Calculated properties

HSE06 gives NiMoO₃ [R-3] an electronic density of states near the Fermi level (within about 0.2 eV) of 0.215 states/eV per atom, a spin polarization near EF of 96.40 % and a max. atomic spin moment ms of 1.645 Bohr magnetons.
WC predicts that Ti4WCu3 [P4/mmm] (-4.5% biaxial strain in the (100) plane) has a net magnetization of 0.20 μ_B/atom.
PET-OMAD-S (machine-learned potential) gives Nb3Si5C8 [P3m1] a formation energy of 0.04 eV/atom.
r2SCAN gives Co₆N [P-31m] (ferromagnetic) an electronic density of states near the Fermi level (within about 0.2 eV) of 0.805 states/eV per atom, a spin polarization near EF of -54.52 % and a max. atomic spin moment ms of 1.852 Bohr magnetons.
r2SCAN predicts that Ge₂Sn₂S₃Se [R-3m] has a formation energy of -0.25 eV/atom.
HSE06 predicts that BaAu3Si [P4/nmm] has a volume per atom of 22.9 Å^3/atom.
HSE06 gives Ti3Pd5 [P4/mmm] (+1.2% uniaxial strain along [100]) an electronic density of states near the Fermi level (within about 0.2 eV) of 0.467 states/eV per atom, an energy relative to the unstrained structure of 0.363 meV/atom and a longitudinal stress in uniaxial tension (+) or compression (−) of 0.577 GPa.
rMS-RPBEl predicts that Sn₃CuNi₂ [R-3c] (cell parameters taken from Sn₃CuAg₂) has an electronic density of states near the Fermi level (within about 0.4 eV) of 0.619 states/eV per atom.
PBEsol gives RuFe₃Al₄ [P4/mmm] a volume per atom of 12.0 Å^3/atom.
HSE06+D3(BJ) gives C₁₆H₁₀ZnN₄S₄ [C2] (biaxially strained by +1% in the (010) plane) a computed bandgap of 3.59 eV.
HSE06 gives SrMg₃PbN₄ [P1] (P1 configuration, 46% heteroatomic pairs) a volume per atom of 14.6 Å^3/atom.
r2SCAN gives V₁₁Mo [Immm] (-0.75% uniaxial deformation along [010]) a volume per atom of 13.4 Å^3/atom.
r2SCAN predicts that Ru₄NiCu₅ [P3m1] has a computed bandgap of 0.00 eV.
PBEsol gives K2PbCd2Te4 [C2/m] (+1% uniaxial strain along [100]) a longitudinal stress in uniaxial tension (+) or compression (−) of 0.391 GPa.
r2SCAN gives HfOs₄Zn₂Ge [P4/mmm] a crystallographic density Dx of 16.36 g/cm3, a mean nearest-neighbor separation of 2.626 Å, an a-axis length of 4.323 Å, a lattice parameter c of 6.209 Å and a mean Os-site bond distance (CN = 14) of 2.839 Å.
r2SCAN predicts that TaNiPt [C2/m] (1.5 GPa) has a distance from Ta to its farthest first-shell neighbor of 2.819 Å and a volume change of -0.612 %.
PET-OMAD-S (machine-learned potential) gives Ta₂Mo₅ [C2/m] a volume per atom of 15.9 Å^3/atom.
PBEsol predicts that AlFeNi₂C [P4/mmm] has a shear sound speed (polycrystalline) of 3.756 km/s and an elastic Debye temperature θD of 575.3 K.
EAM (force field) predicts that MgPtAu₆ [I4/mmm] has a volume per atom of 17.0 Å^3/atom.
LDA gives CaTl2I4 [C2/m] a shear sound speed (polycrystalline) of 1.197 km/s and an elastic Debye temperature θD of 119.1 K.
r2SCAN+rVV10 gives W2CrSe4Te2 [P3m1] (at 6 GPa) a volume change of -9.838 %.
PET-OMat-S (machine-learned potential) predicts that Pb₂GeCdTe₄ [Cmmm] has a formation energy of -0.25 eV/atom.
r2SCAN gives a 2D sheet of TiSnTeS₃ (remark: doubtful) a work function φ of 5.77 eV.
PBEsol predicts that VMo₂O₈ [P-3m1] has a net magnetization of 0.09 μ_B/atom.
BEEF-vdW predicts that epsilon-indium(III) sulfide (shear strain of +1.8% between the [11-20] and [1-100] directions) has an electron effective mass of 0.08 mₑ.
MACE-MPA-0 (machine-learned potential) predicts that molybdenum diphosphide [C2/m] has a lowest Γ-point phonon frequency excluding acoustic modes (imaginary reported as negative) of 143.3 1/cm.
PET-MAD-S 1.6 (machine-learned potential) predicts that Nb₃Zn₂ [I4/mmm] has a formation energy of 0.00 eV/atom.
PBEsol+U predicts that LaMnSbO₆ [P312] (3 GPa) has a net magnetization of 0.33 μ_B/atom.
PBEsol gives Sr2Os4GeP3 [Amm2] (at 12 GPa) a computed bandgap of 0.00 eV.
HSE06 predicts that Ti₂Rh₂CoCuAl₂ [P-4m2] has a formation energy of -0.88 eV/atom.
GW (G0W0 from PBEsol) gives K2MgCl2I2 [I4/mmm] (at 2 GPa) a computed direct gap Eg,dir of 6.142 eV and a median optical transition energy of 10.50 eV.
vdW-DF-C09 gives PbSbF5 [Cc] (remark: doubtful: it includes the strain energy of another functional's geometry) a formation energy of -2.42 eV/atom.